First-principles data

When the reaction O-H* + HfCp(NMe2)3 → O-Hf(C5H5)(NMe2)2* + HNMe2 (HfCp(NMe2)3 = (cyclopentadienyl)tris(dimethylamido)hafnium) at a full inhibitor layer of benzenethiol (bound by PhSH + OH* → C6H5S* + H2O; 4.2 per nm²), less one molecule per cell, on amorphous HfO2 with 6.7 OH per nm² (1.19 nm² cell) is calculated with ωB97M-V//r2SCAN+rVV10 (remark: not checked against measurements; a surface atom is drawn up, over an unknown barrier; one patch of a glass that a learned potential made), the adsorbed-product state energy with respect to the isolated reactants is -1.16 eV and the overall reaction energy, separated reactants to separated products is -0.47 eV.
We ran transition-state theory on rev-vdW-DF2//r2SCAN+rVV10 on the reaction SiMe3(NMe2) → SiMe3* + NMe2* (opening one of the surface's Si-O bonds; SiMe3(NMe2) = (dimethylamino)trimethylsilane) on dried amorphous SiO2 with 1.4 × 10¹⁴ free OH/cm² and strained, exposed surface Si (1.45 nm² slab cell, gas phase at 10 Pa) (remark: this method missed its lab check on sticking probabilities; a lower path may exist; an unconfirmed saddle; one patch of a glass that a learned potential made; the slab has a lower form; with estimated vibrations) and found that its Ea(from adsorbed state, 250 °C) in the Arrhenius rate law is 0.97 eV, its log10 of the first-order rate constant for reaction of the adsorbed species, in s⁻¹, at 250 °C is 5.5, its log10 of the reverse rate constant in s⁻¹ at 250 °C is -11.1 and its log10 γ (γ = reaction probability per collision) at 250 °C is -0.1.
When interstitial nitrogen (N_i) diffusion in body-centered cubic niobium (path: the lowest for long-range travel) is calculated with PBEsol (remark: this method makes the host too soft in shear; an unconfirmed saddle; this method missed its lab check), the strain derivative of the migration barrier for biaxial strain in the (110) plane (tensile positive), minimum over orientations is -35 meV/%, the strain derivative of the migration barrier for biaxial strain in the (110) plane (tensile positive), maximum over orientations is 35 meV/%, the min. dE_m/dε over orientations (uniaxial stress ∥ [100], tensile ε > 0) is -33 meV/% and the upper limit over orientations of the slope of hopping barrier versus tensile strain, uniaxial loading along [100] is 43 meV/%.
When tantalum ruthenium phosphide (TaRuP) (space group Pnma) (DFT-r2SCAN optimised structure, b0 < a0 < c0) is calculated with r2SCAN, the Sharvin conductance per unit area through the (001) plane is 0.136 ×10¹⁵ S/m², the Sharvin conductance per unit area through the (100) plane is 0.196 ×10¹⁵ S/m², the Sharvin conductance per unit area through the (010) plane is 0.210 ×10¹⁵ S/m², the Sharvin conductance per unit area through the (110) plane is 0.211 ×10¹⁵ S/m², the Sharvin conductance per unit area through the (101) plane is 0.178 ×10¹⁵ S/m² and the Sharvin conductance per unit area through the (011) plane is 0.201 ×10¹⁵ S/m².
We ran r2SCAN on a complex of a nitrogen vacancy and an oxygen-on-nitrogen substitution in wurtzite gallium nitride (charge 0, atom: N with 4 Ga at 1.93 to 1.97 Å, 3.2 Å from the defect) and found that its N Bader charge q (ground state) is -1.61 e and its Δq_Bader(N) relative to the pristine bulk is 0.00 e.
When the reaction Hf(C2H5)* + F* + Zn(C2H5)2(g) → Hf(C2H5)2* + ZnF(C2H5)(g) at a top Hf atom (originally bonded to 6 F) on HfF4(100) (1.52 nm² cell) is calculated with ωB97M-V//r2SCAN+rVV10 (remark: not checked against measurements), the reaction energy for uptake of the ligand is 1.51 eV.
When CH2CHCHCH2* → CH2CHCCH2* + H* on Mo(110) is calculated with harmonic transition-state theory on r2SCAN+rVV10//rev-vdW-DF2 (remark: the same calculation in rev-vdW-DF2 missed its lab check on barriers), the log10 k_fwd (s⁻¹) at 200 °C is 10.4, the log10 k_fwd (s⁻¹) at 300 °C is 10.9, the log10 k_fwd (s⁻¹) at 400 °C is 11.3, the log10 of the reverse rate coefficient in s⁻¹ per surface site at 300 °C, for unit coverages of the reacting species is 4.6 and the log10 of the reaction probability per incident gas molecule at 300 °C is 0.0.
When a Zn atom (bonded to 4 O; 3.82 Å from the defect) at interstitial H (charge +1; as a hydroxyl; nearest metals In at 2.6 Å, Ga at 2.6 Å, In at 2.7 Å, Ga at 2.8 Å and In at 2.8 Å) in a-InGaZnO (In:Ga:Zn = 2:1:1) is calculated with HSE06 on r2SCAN geometries (remark: such values missed their lab check; a learned potential made the glass), the nuclear quadrupole coupling constant C_Q of ⁶⁷Zn is 24.9 MHz.
When fluorine interstitial (F_i) in amorphous Ga2O3 (site where it relaxes to a fluoride ion in charge state -1, F coordinated to two Ga atoms at 2.03 and 2.08 Å, EF at the CBM, relative to ½F2) is calculated with HSE06 (relaxed in HSE06) (remark: a learned potential made the glass; not checked against measurements; one site in one model), the formation energy in charge state -1 is -3.49 eV.
When O-site vacancy in 2:1 In:Zn amorphous oxide (cation atomic ratio) (Δμ = 0 relative to ½O2, EF = CBM, sample 2 with 168 atoms) is calculated with DD-PBE0 (remark: a learned potential made the glass; not checked against measurements), the ΔEf(min) + ΔEm(long-range) for charge state +2 is 2.70 eV.
We ran RPBE on r2SCAN+rVV10 geometries on an orthorhombic (Pca2_1) ZrO2(001) ferroelectric capacitor with Mo(110) electrodes at zero bias (6 cation monolayers, bcc molybdenum epitaxially strained to the film, atomically sharp interfaces, single domain, P measured from cubic fluorite) (remark: the same calculation in HSE06 missed its lab check; the film is so thin that its interfaces distort its middle) and found that its φBn at the interface where P points from the electrode into the film is 1.23 eV, its conduction-band offset from the electrode Fermi level (P toward the interface) is 1.14 eV, its hole Schottky barrier height with polarization pointing away from the interface is 2.75 eV and its φBp at the interface where P points from the film into the electrode is 2.85 eV.
When a silicon-on-zirconium substitution in monoclinic zirconia (space group P2_1/c) (total magnetic moment 1 μB for q = +1 and 0 μB for q = 0, metastable configuration at q = 0) is calculated with r2SCAN (remark: it has rearranged away from the named sites; such values missed their lab check), the effective harmonic phonon energy of the q = +1 potential energy curve in the +1/0 configuration coordinate diagram is 32 meV, the ΔE_rel at q = 0, initial geometry q = +1 is 1.39 eV, the Huang-Rhys parameter for charge state 0, from the relaxed geometry of charge state +1 is 35, the effective harmonic phonon energy of the q = 0 potential energy curve in the +1/0 configuration coordinate diagram is 35 meV and the emission bandwidth at 0 K for electron capture by a center of charge +1 is 0.62 eV.
We ran rev-vdW-DF2 on CH3-covered Hf/N-terminated HfN(100) (simulation cell of 1.03 nm² in the surface plane) (remark: not checked against measurements; the surface itself rearranges; a forced packing, past saturation; the program warned about an electronic state) and found that its E_ads per adsorbate at 12.7 nm⁻² (average, negative = bound) is -1.36 eV.
When an isolated system of one neutral fluorine atom and one neutral rhenium atom (for the lowest-energy unrestricted determinant found) is calculated with scalar-relativistic r2SCAN, the Nα − Nβ at R = 0.2 Å is 2, the Nα − Nβ at R = 0.25 Å is 2, the Nα − Nβ at R = 0.3 Å is 2, the Nα − Nβ at R = 0.35 Å is 2, the Nα − Nβ at R = 0.4 Å is 2 and the Nα − Nβ at R = 0.45 Å is 2.
We ran ωB97M-V//ωB97X-D3(BJ) on the breakup of the free negative ion TeHI⁻ into TeH and I⁻ fragments (remark: not checked against measurements) and found that its ΔE_diss(0 K) is 0.50 eV.
We ran r2SCAN+rVV10 on a vacuum-separated Hf0.5Zr0.5O2 (010) slab containing 6 cation planes and constructed from the nonpolar orthorhombic structure (space group Pbcn) (indices defined for lattice constants 4.9, 5.7, 5.2 Å, hafnium and zirconium occupying alternate planes, nothing adsorbed) (remark: not checked against measurements; the k-mesh can miss a band edge) and found that its χ (from bulk CBM, face with higher E_vac) is 2.83 eV and its depth of the bulk conduction band minimum below vacuum on the lower-vacuum-level side is 2.51 eV.